{"compound": "orthorhombic HfMoGe", "space_group": "Pnma", "system": "(210) slab", "method": "r²SCAN+rVV10", "surface energy [J/m2]": 2.26}
{"compound": "monoclinic Cu2HgSiSe2S2", "space_group": "C2", "system": "(110) slab", "method": "DFT (r2SCAN)", "surface energy [J/m2]": 0.41}
{"compound": "cubic TaW7", "space_group": "Im-3m", "system": "(211) slab", "method": "DFT (r2SCAN)", "surface energy [J/m2]": 3.71}
{"compound": "orthorhombic Zr2CuSi4", "space_group": "Cmcm", "system": "(171) slab", "method": "r²SCAN+rVV10", "surface energy [J/m2]": 1.99}
{"compound": "hexagonal Ba4Nb2O9", "space_group": "P-62m", "system": "(10-11) slab", "method": "DFT (r2SCAN)", "surface energy [J/m2]": 0.69}
{"compound": "orthorhombic In2Ga3As3S3", "space_group": "Pmm2", "system": "(001) slab", "method": "DFT (r2SCAN)", "surface energy [J/m2]": 0.70}
{"compound": "tetragonal Zr4FePt", "space_group": "I422", "system": "(301) slab", "method": "DFT (r2SCAN)", "surface energy [J/m2]": 1.90}
{"compound": "cubic Yb2ZnSe4", "space_group": "Fd-3m", "system": "(210) slab", "method": "DFT (r2SCAN)", "surface energy [J/m2]": 0.54}